Computed values

| compound | case | theory | remark | stable charge state across the a-InGa3Zn2O8 band gap [e] |
|---|---|---|---|---|
| interstitial hydrogen near the interface between amorphous Al2O3 and the underlying amorphous InGa3Zn2O8 | 1.9 Å from interface 1 in a-Al2O3, bonded to 1 O for q = +1 and to 1 Ga for q = -1 | HSE06 hybrid DFT | one site in one model; shallow levels aren't counted | 1 |
| V_O defect in the interface region of a-HfO2 on a-InGa3Zn2O8 | site in the amorphous InGa3Zn2O8 film, 2.6 Å off interface 2, bonds to 1 gallium, 1 indium and 1 zinc | r2SCAN meta-GGA | one site in one model; shallow levels aren't counted; a lower structure may be missing | 2 |